Relaxed structures from a DFT study of Ga on Al's site near the interface of amorphous Al2O3 on amorphous In3GaZn2O8

They can include metastable forms and reference structures, such as a clean host or a free molecule. Learned potentials proposed many of the starting structures, and made any amorphous part.

A periodic cell (Al103Ga21In60O316Zn40), relaxed in HSE06:
540
Lattice="11 11 0 -11 11 0 0 0 26.1985" pbc="T T T"
O -3.473 9.475 0.25
O 7.547 9.46 0.246
O 0.332 21.062 0.203
O 0.273 10.094 0.262
In -2.766 3.52 0.4
In -2.738 14.514 0.392
O -5.469 7.193 0.609
O 5.556 7.164 0.606
In 2.584 3.756 0.659
In 2.586 14.755 0.658
Zn -4.092 11.23 0.799
Zn 6.932 11.219 0.8
Zn -7.401 11.345 0.769
Zn 3.592 11.331 0.77
O -1.759 5.157 1.039
Ga -5.256 5.313 1.041
O -1.753 16.165 1.026
In 3.495 7.452 1.114
In -1.632 9.099 1.096
O -5.003 14.198 1.144
O 5.994 14.185 1.127
Ga -5.245 16.283 1.051
In 3.465 18.47 1.094
O 1.314 18.713 1.136
In -1.61 20.087 1.083
O 1.339 7.686 1.195
O 3.881 5.215 1.424
In 0.096 5.998 1.431
O 3.876 16.224 1.412
In 0.105 17.009 1.415
Zn 0.056 2.412 1.613
Zn 0.07 13.407 1.619
O -1.816 2.252 1.707
O -7.728 9.676 1.744
O -1.803 13.253 1.712
O 3.271 9.666 1.754
O -7.698 13.037 1.92
O 3.303 13.027 1.914
Zn -9.665 9.714 1.95
Zn 1.333 9.708 1.966
O 1.05 3.971 2.275
O 1.06 14.972 2.271
O -1.535 7.487 2.413
O -5.147 11.129 2.434
O 5.867 11.123 2.427
O -1.527 18.482 2.402
O -2.146 10.498 2.604
O 8.866 10.492 2.582
O -10.131 11.792 2.573
O 0.873 11.794 2.589
Zn -2.532 5.724 2.735
Zn -2.522 16.719 2.73
O -4.474 5.67 2.753
In -5.637 13.128 2.778
In 5.368 13.122 2.767
O -4.46 16.662 2.757
O -7.083 7.266 3.147
O 3.936 7.256 3.167
Zn 4.138 5.167 3.43
Zn 4.142 16.17 3.418
Zn -2.118 2.703 3.541
Ga -0.666 11.084 3.512
Ga 10.334 11.081 3.506
Ga -8.648 12.534 3.479
Ga 2.361 12.537 3.483
Zn -2.117 13.7 3.545
O 0.572 6.491 3.625
In -6.737 9.441 3.58
O 0.252 9.436 3.647
In 4.264 9.44 3.59
O 0.582 17.494 3.608
O 0.259 20.435 3.636
O -1.556 4.487 4.03
O -3.834 12.957 3.954
O 7.168 12.954 3.951
O -1.549 15.485 4.026
Ga -0.794 7.727 4.121
Ga -0.788 18.725 4.112
O -4.863 8.931 4.199
O 6.141 8.93 4.2
In -3.738 10.698 4.165
In 7.264 10.697 4.158
O -6.259 14.5 4.187
O 4.744 14.498 4.17
In 0.654 4.426 4.319
Zn 2.322 7.091 4.297
O -7.478 11.338 4.293
O 3.534 11.343 4.293
In 0.661 15.43 4.311
Zn 2.326 18.093 4.298
O -0.96 1.47 4.618
In -4.565 6.905 4.59
In 6.436 6.901 4.584
O -0.96 12.471 4.627
O 2.674 5.257 4.838
O 2.683 16.259 4.833
O 1.775 2.573 4.889
O 1.779 13.576 4.891
O -2.458 7.135 5.005
O -2.453 18.135 4.995
O -8.055 8.692 5.233
O 2.94 8.692 5.232
Zn 1.183 9.481 5.399
Zn 1.188 20.481 5.392
O -2.185 10.166 5.613
O 8.821 10.167 5.599
In -4.685 13.88 5.623
In 6.312 13.883 5.614
O -4.141 4.995 5.682
O -4.135 15.993 5.684
O -0.164 8.093 5.901
O -0.16 19.093 5.891
Zn -6.671 11.505 6.048
O -4.652 11.492 5.998
O 6.353 11.494 5.997
In -2.037 4.973 6.063
Zn 4.334 11.51 6.05
In -2.031 15.97 6.059
In 3.118 3.878 6.23
In 3.112 14.885 6.235
O 0.113 4.852 6.292
O -5.831 6.937 6.27
O 5.17 6.935 6.266
O 0.121 15.857 6.284
Zn 1.163 1.588 6.529
In -1.842 12.04 6.497
In 9.154 12.043 6.489
Zn 1.162 12.591 6.53
O -6.481 13.389 6.614
O 4.519 13.396 6.611
O -2.889 2.943 6.753
In -2.119 8.4 6.844
O -2.886 13.942 6.757
In -2.117 19.399 6.832
O -9.84 10.653 6.876
O 1.156 10.655 6.88
Zn 0.373 6.57 7.071
In 3.891 8.248 7.121
In -7.109 8.252 7.124
Zn 0.376 17.573 7.068
Zn -5.142 5.467 7.314
Zn -5.139 16.467 7.312
O -0.404 2.036 7.492
O -0.402 13.043 7.495
O -1.655 6.407 7.644
O -6.679 10.282 7.603
O 4.322 10.279 7.598
O -1.651 17.407 7.638
O 2.126 2.817 7.758
O 2.127 13.818 7.761
O 1.785 7.757 7.867
O 1.785 18.758 7.867
O -3.824 8.735 7.976
O 7.181 8.733 7.967
In 6.447 10.75 8.002
In -4.555 10.752 8.005
O 4.17 4.707 8.079
O 4.166 15.71 8.081
Ga 0.931 9.463 8.23
Ga 0.931 20.464 8.228
O -2.635 11.551 8.411
O 8.365 11.551 8.404
In -6.993 13.524 8.703
In 4.008 13.524 8.703
O -0.817 9.131 8.795
O -0.817 20.133 8.791
O -4.182 4.814 8.921
O -5.042 12.708 8.933
O 5.957 12.706 8.931
In -3.221 13.77 8.856
In 7.777 13.769 8.851
O -4.179 15.816 8.92
In 0.364 2.998 9.113
In 0.365 13.997 9.119
O -6.626 8.017 9.219
O 4.377 8.013 9.214
Zn -2.366 16.587 9.25
Zn -2.37 5.586 9.254
O -1.57 3.831 9.717
O -1.568 14.833 9.721
Zn 2.255 7.507 9.819
O -9.169 9.636 9.838
O 1.833 9.633 9.839
Zn 2.256 18.508 9.819
In -4.45 8.137 9.871
In 6.553 8.134 9.862
In -7.034 10.085 9.855
In 3.969 10.081 9.851
In 4.798 5.211 10.043
O -7.711 12.042 9.976
O 3.292 12.037 9.97
In 4.796 16.212 10.045
O -4.925 10.164 10.178
O 6.079 10.159 10.171
In -1.734 11.09 10.204
In 9.265 11.089 10.198
O -0.113 1.294 10.335
Ga -0.868 8.055 10.347
O -0.11 12.292 10.337
Ga -0.867 19.057 10.344
O 1.787 3.77 10.396
O -2.513 7.191 10.411
O 1.788 14.773 10.399
O -2.511 18.192 10.407
O 0.506 6.914 10.639
O 0.506 17.916 10.638
Zn -9.459 11.435 10.664
Zn 1.547 11.435 10.664
O -6.409 14.262 10.711
O 4.591 14.261 10.711
Zn -5.054 12.648 10.931
Zn 5.945 12.647 10.93
O -3.035 12.681 10.896
O 7.963 12.679 10.892
O 3.188 6.318 11.05
O -5.015 6.509 11.135
O 5.987 6.509 11.132
O 3.186 17.32 11.052
O -1.178 9.514 11.526
O -1.177 20.516 11.524
Ga -8.039 13.822 11.571
Ga 2.961 13.828 11.574
In -1.8 2.976 11.886
In 1.391 5.335 11.853
In -1.799 13.977 11.891
In 1.389 16.338 11.855
O -7.287 9.531 12.016
O 3.715 9.53 12.013
Zn -3.163 6.415 12.16
Zn -3.161 17.416 12.157
In -6.538 7.479 12.293
In 4.465 7.478 12.29
O -8.903 12.351 12.306
O 2.1 12.355 12.304
O -0.173 4.001 12.441
O -0.171 14.999 12.445
O -3.06 4.552 12.627
O -3.057 15.555 12.63
O -4.794 8.541 12.729
O 6.206 8.541 12.73
O -5.656 12.219 12.696
O 5.345 12.219 12.695
O 2.886 4.144 12.847
Zn -5.493 10.331 12.8
Zn 5.506 10.33 12.801
O 2.888 15.149 12.85
O -0.978 1.415 13.31
Ga -1.097 8.973 13.311
O -0.975 12.416 13.312
Ga -1.095 19.974 13.309
O -2.325 7.591 13.514
O -2.323 18.593 13.511
Ga 0.842 1.456 13.603
Ga 0.845 12.458 13.603
O 0.606 8.394 13.749
In -8.546 9.448 13.662
In 2.453 9.442 13.657
O 0.608 19.396 13.747
O 0.859 5.686 14.005
O 3.396 7.523 14.007
O 0.86 16.688 14.005
O 3.395 18.528 14.012
Al -0.055 4.225 14.166
Ga -5.1 13.034 14.216
Ga 5.899 13.034 14.216
Al -0.05 15.225 14.171
Al -3.492 4.212 14.301
O -5.329 14.878 14.258
O 5.67 14.878 14.258
Al -3.493 15.212 14.302
Zn 3.84 4.471 14.384
Zn 3.84 15.472 14.389
O -3.294 13.414 14.464
O 7.705 13.415 14.465
In -3.892 8.515 14.603
In 7.11 8.516 14.601
O -9.648 10.968 14.565
O 1.356 10.966 14.558
O 0.936 2.894 14.743
O -4.654 10.463 14.687
O 6.35 10.465 14.686
O 0.941 13.894 14.746
O -1.588 9.943 14.829
O 9.415 9.943 14.829
Al 0.729 7.096 14.956
Al 0.732 18.099 14.955
O -1.56 4.489 15.06
O -1.556 15.486 15.069
In -1.854 12.088 15.216
In 9.143 12.087 15.214
O -3.731 5.694 15.373
O -3.727 16.692 15.374
O -7.949 9.381 15.729
O 3.053 9.378 15.723
O 4.041 5.77 15.914
O -0.812 7.261 15.869
Al -7.375 7.632 15.858
Al 3.626 7.63 15.854
O -5.752 12.575 15.94
O 5.249 12.574 15.94
O 4.04 16.772 15.916
O -0.81 18.262 15.866
Al -2.041 5.97 15.965
O -5.39 7.681 15.954
O 5.612 7.679 15.951
Al -2.038 16.972 15.966
O 1.909 6.877 16.215
O 1.908 17.88 16.217
O 3.008 3.531 16.287
Al -1.247 8.97 16.308
Al -9.184 10.534 16.268
Al 1.82 10.533 16.262
Al -4.853 11.068 16.305
Al 6.149 11.068 16.304
O 3.009 14.533 16.291
Al -1.245 19.971 16.308
Al -5.244 5.859 16.407
Al 5.757 5.857 16.404
Al 1.218 2.65 16.505
Al 1.223 13.651 16.51
O -2.936 8.483 16.625
O 8.066 8.481 16.622
O -0.619 2.074 16.684
Al 2.371 5.195 16.703
O -0.615 13.074 16.688
Al 2.371 16.198 16.706
O -3.172 11.415 16.793
O 7.829 11.414 16.794
O 0.281 9.731 16.927
O 2.051 12.149 16.881
O -8.955 12.151 16.886
O 0.278 20.73 16.936
O 0.644 4.323 17.041
Al -6.462 13.875 16.962
Al 4.539 13.873 16.962
O 0.646 15.328 17.039
O -5.272 15.189 17.235
O 5.727 15.189 17.234
Al -1.23 3.593 17.387
O -5.512 9.853 17.401
O 5.491 9.851 17.397
Al -1.225 14.599 17.382
O -2.116 5.176 17.548
Al -4.476 8.281 17.496
Al 6.526 8.28 17.492
O -2.111 16.181 17.551
O -2.961 13.906 17.823
O 8.035 13.903 17.829
O -7.165 7.761 17.868
O 3.837 7.759 17.863
O -4.391 6.418 17.971
O -4.388 17.418 17.968
Al -3.743 4.472 18.119
Al -3.74 15.474 18.116
O -8.422 10.275 18.22
O 2.582 10.271 18.213
Al -6.93 9.415 18.34
Al 4.073 9.413 18.336
Al 7.909 12.248 18.345
Al -3.092 12.253 18.341
O 2.532 5.316 18.455
O -6.806 13.047 18.457
O 4.197 13.044 18.458
O 2.533 16.319 18.457
Al 0.822 9.64 18.663
Al 2.534 12.148 18.71
Al -8.467 12.151 18.714
Al 0.822 20.641 18.674
O 1.419 2.591 18.811
O 1.423 13.593 18.8
Al 2.685 6.979 18.945
Al 2.688 17.979 18.955
Al 1.083 4.389 19.077
Al 1.088 15.391 19.081
O -0.808 3.514 19.181
O 1.308 8.021 19.152
O 6.799 8.56 19.246
O -4.542 11.638 19.16
O 6.459 11.634 19.163
O -0.803 14.517 19.178
O 1.312 19.023 19.166
O -4.206 8.561 19.25
O -0.864 9.118 19.26
O -0.86 20.118 19.275
O 0.019 5.778 19.435
O -1.68 11.912 19.357
O 9.319 11.911 19.364
Al -0.123 1.875 19.539
O 0.776 11.229 19.547
Al -0.121 12.875 19.528
O 0.028 16.78 19.45
O -10.23 11.227 19.564
Al -3.811 6.831 19.697
Al -3.805 17.832 19.693
O -3.523 4.773 19.873
Al -1.585 5.068 19.942
Al -0.358 7.463 19.894
O -3.518 15.773 19.87
Al -1.58 16.068 19.943
Al -0.354 18.465 19.91
O -2.097 6.837 20.025
Al -5.938 12.577 19.967
Al 5.063 12.577 19.97
O -2.093 17.836 20.029
O -6.495 9.397 20.134
O 4.509 9.395 20.129
Al -1.54 10.381 20.247
Al -4.647 10.027 20.281
Al 6.357 10.024 20.279
Al 9.466 10.383 20.26
O -7.666 11.916 20.402
O 3.331 11.915 20.401
O 3.403 6.813 20.546
O 3.412 17.807 20.552
O 1.807 4.343 20.904
O -5.091 6.425 20.882
O 5.907 6.423 20.868
O 1.819 15.338 20.905
O -5.107 13.872 20.965
O 5.892 13.868 20.974
O -3.05 10.243 21.052
O 7.951 10.241 21.054
O 0.424 1.927 21.278
Al -6.199 7.805 21.292
Al 4.803 7.803 21.28
O 0.431 12.923 21.266
Al -4.884 15.671 21.321
Al 6.113 15.669 21.328
Al 0.938 11.209 21.445
O -5.45 11.407 21.379
O 5.546 11.402 21.379
O 2.064 9.847 21.535
Al -7.23 10.518 21.475
Al 3.776 10.518 21.47
Al -10.069 11.214 21.466
O -1.188 4.663 21.623
Al 2.918 5.524 21.639
O 0.134 7.448 21.602
O -8.944 9.853 21.551
O -1.18 15.658 21.623
Al 2.921 16.524 21.648
O 0.127 18.456 21.622
O -0.609 10.433 21.717
O 10.386 10.433 21.74
O 6.139 8.828 21.948
O -4.863 8.834 21.956
Al 1.343 3.128 22.091
Al 1.352 14.117 22.087
O 4.333 4.599 22.206
O 4.331 15.594 22.221
Al -4.515 12.719 22.297
Al 6.49 12.708 22.305
Al 1.683 8.169 22.358
Al 1.671 19.18 22.387
Al 0.08 5.783 22.51
Al 0.087 16.777 22.513
O -7.406 8.296 22.58
O 3.602 8.283 22.576
Al -3.474 9.612 22.64
Al 7.525 9.606 22.64
O -2.854 13.315 22.689
O 8.146 13.323 22.694
O -3.849 4.877 22.838
O 1.857 6.326 22.798
O -3.834 15.869 22.825
O 1.857 17.329 22.801
Al -2.2 4.137 22.981
O -8.271 13.446 23.018
O 2.729 13.421 23.019
Al -2.192 15.117 22.973
O 0.6 4.072 23.335
O -7.045 10.947 23.283
O 3.952 10.928 23.286
O 0.615 15.064 23.33
Al -0.581 10.028 23.409
O -10.008 11.436 23.433
O 0.98 11.423 23.424
Al -0.589 21.012 23.429
O -2.056 8.93 23.452
O 6.999 11.106 23.546
Al -6.882 14.424 23.516
Al 4.114 14.403 23.518
O -2.062 19.918 23.462
O -3.997 11.111 23.557
O -1.231 5.919 23.741
O -5.441 13.407 23.684
O 5.558 13.393 23.69
O 0.704 8.819 23.807
O -1.213 16.905 23.75
Al -8.377 11.882 23.876
Al 2.611 11.854 23.877
O 0.706 19.822 23.857
O 4.995 6.436 24.065
O -6.043 6.455 24.09
Al -4.496 5.783 24.237
Al -6.902 7.925 24.209
Al 4.141 7.902 24.191
Al -4.465 16.761 24.236
Al -5.617 10.827 24.332
Al 5.387 10.807 24.327
Al -2.486 12.515 24.25
Al 8.532 12.535 24.256
Al -1.809 7.407 24.396
Al -1.785 18.396 24.403
O -1.68 3.378 24.605
O -1.199 11.332 24.555
O 9.805 11.334 24.559
O -1.671 14.369 24.597
O -3.504 7.15 24.813
O -5.662 9.124 24.804
O 5.376 9.101 24.789
O -3.471 18.116 24.837
Al 0.057 3.833 24.97
Al 0.064 14.831 24.963
O -7.008 14.401 25.301
O 3.987 14.378 25.302
O 2.777 19.059 25.346
Al 0.51 0.596 25.351
O 2.855 8.014 25.364
Al 0.491 11.593 25.367
O -8.672 11.615 25.549
O 2.31 11.568 25.549
O -4.418 4.657 25.598
Ga 0.998 8.385 25.614
O -3.559 12.798 25.645
O 7.438 12.791 25.641
Al -5.327 13.6 25.588
Al 5.658 13.562 25.59
O -4.418 15.613 25.581
Al 0.978 19.413 25.619
O -0.835 7.766 25.812
Al -4.503 8.233 25.809
Al 6.521 8.21 25.811
O 5.164 11.747 25.821
O -5.831 11.775 25.822
O -0.777 18.782 25.787
O 0.426 2.312 25.852
O 0.437 13.312 25.853
O 1.004 4.924 25.982
O 1.011 15.922 25.977
